DFT results

DFT-r2SCAN run on Sc4Si2N (I4/mmm) finished: G-modulus = 63.9 GPa, modulus of elasticity = 160 GPa, Poisson's ratio = 0.25, density = 3.29 g/cm3, bulk modulus of elasticity = 108 GPa, universal anisotropy index A^U = 0.43
DFT-r2SCAN run on Mg6Ga2N (Fm-3m) finished: G-modulus = 29.7 GPa, modulus of elasticity = 76.6 GPa, Poisson's ratio = 0.29, density = 3.15 g/cm3, bulk modulus of elasticity = 60.0 GPa, universal anisotropy index A^U = 2.0
DFT-r2SCAN run on Pt6InAs (P4/mmm) finished: G-modulus = 37.2 GPa, modulus of elasticity = 106 GPa, Poisson's ratio = 0.42, density = 17.8 g/cm3, bulk modulus of elasticity = 217 GPa, universal anisotropy index A^U = 1.1
DFT-r2SCAN run on Sr4Al6MoO16 (I-4m2) finished: G-modulus = 43.6 GPa, modulus of elasticity = 113 GPa, Poisson's ratio = 0.30, density = 3.38 g/cm3, bulk modulus of elasticity = 93.9 GPa, universal anisotropy index A^U = 0.73
DFT-r2SCAN run on FeB-type MnB (Pnma) finished: G-modulus = 194 GPa, modulus of elasticity = 471 GPa, Poisson's ratio = 0.21, density = 6.56 g/cm3, bulk modulus of elasticity = 270 GPa, universal anisotropy index A^U = 0.21 [measured: density 6.2 g/cm³ (288 K)]
r2SCAN+U run on ZnCo2F6 (P-31m) finished: G-modulus = 39.4 GPa, modulus of elasticity = 106 GPa, Poisson's ratio = 0.34, density = 4.82 g/cm3, bulk modulus of elasticity = 107 GPa, universal anisotropy index A^U = 0.60
DFT-r2SCAN run on ScZrRu2 (Fm-3m) finished: G-modulus = 82.7 GPa, modulus of elasticity = 215 GPa, Poisson's ratio = 0.30, density = 8.39 g/cm3, bulk modulus of elasticity = 177 GPa, universal anisotropy index A^U = 0.44
DFT-r2SCAN run on La2Au4Ga3Ge (P-4m2) finished: G-modulus = 32.2 GPa, modulus of elasticity = 87.3 GPa, Poisson's ratio = 0.36, density = 10.7 g/cm3, bulk modulus of elasticity = 101 GPa, universal anisotropy index A^U = 0.49
DFT-r2SCAN run on HfTi2S (Cmcm) finished: G-modulus = 88.0 GPa, modulus of elasticity = 221 GPa, Poisson's ratio = 0.26, density = 7.90 g/cm3, bulk modulus of elasticity = 150 GPa, universal anisotropy index A^U = 0.15
DFT-r2SCAN run on La2Pt3Al9 (C2/c) finished: G-modulus = 74.1 GPa, modulus of elasticity = 184 GPa, Poisson's ratio = 0.24, density = 7.39 g/cm3, bulk modulus of elasticity = 116 GPa, universal anisotropy index A^U = 0.14
DFT-r2SCAN run on SmCoIn5 (P4/mmm) finished: G-modulus = 42.2 GPa, modulus of elasticity = 107 GPa, Poisson's ratio = 0.26, density = 8.32 g/cm3, bulk modulus of elasticity = 75.7 GPa, universal anisotropy index A^U = 0.08
r2SCAN+rVV10 run on (XeF2)(N2O4) (P-1) finished: G-modulus = 8.7 GPa, modulus of elasticity = 21.7 GPa, Poisson's ratio = 0.25, density = 3.18 g/cm3, bulk modulus of elasticity = 13.7 GPa, universal anisotropy index A^U = 1.4